DFT results

- Co₂Pt₅Ni₅ (#12), neutral N interstitial defect, 36 atoms/cell: PBEsol (remark: doubtful) net spin moment of the cell 22.99 μB
- BaLu2O4 (I41/amd), S substituting for O, 1 in 16: DSH theoretical widest gap near the Fermi level 5.591 eV, theoretical gap between filled and empty levels 5.591 eV
- Mn₂AlSi (#139), (100) face, 7.5 Å slab: HSE06 magnetic moment 1.74 μB/atom
- BaZn2 (Imma), (110) surface, 8.4 Å film: PBEsol surface energy 0.71 J/m2
- CaAg₂AlS₄ (#121), neutral Ag vacancy, 32-site supercell, all Δμ = 0 relative to the elemental phases: rMS-RPBEl (remark: doubtful: it includes the strain energy of another functional's geometry) formation energy 0.31 eV
- Sc3IrRhSn (I4/mmm): r²SCAN density of states within about 0.4 eV of the Fermi level 0.454 states/eV per atom, energy of mixing from Sc3Ir2Sn and Sc3Rh2Sn in the P4/mmm structure -6.123 meV/atom
- Pd₅Zn (#12): PBEsol theoretical band gap 0.00 eV
- TiMnGaC (#186): HSE06 theoretical band gap 0.00 eV
- Ge5Si (P31m): HSE06 theoretical widest gap near the Fermi level 0.599 eV, theoretical gap between filled and empty levels 0.599 eV
- β-MoGe2 (I4/mmm), Na substituting for Ge, 1 in 18: HSE06 substitution energy 2.69 eV
- La₅P₄S (#12): HSE06 density of states within about 0.4 eV of the Fermi level 0.190 states/eV per atom
- FrLiWO₄ (#82): r²SCAN lattice constant a 5.981 Å, lattice constant c 8.365 Å